[HSE06] Cd2Ga2Sn3 intermetallic (space group P1): density of states within about 0.4 eV of the Fermi level = 0.379 states/eV per atom
[LDA] Mg2In4AlZnSn4 (space group I222), -1.5% biaxial strain in (010), no Poisson relaxation (remark: doubtful): density of states within about 0.4 eV of the Fermi level = 0.366 states/eV per atom
[r²SCAN] Nb3CrAl2Ge2 (niobium chromium aluminum germanide) (space group P3m1) (remark: not the ground state): density of states within about 0.2 eV of the Fermi level = 0.515 states/eV per atom, spin polarisation near the Fermi level = -0.27 %, largest spin moment on one atom = 3.529 μB
[PET-OMat-S (machine-learned potential)] NaAlSi (space group P4/nmm), +2% biaxial strain in the (001) plane, other dimensions held: lowest optical phonon at the zone centre (negative if imaginary) = 109.4 cm⁻¹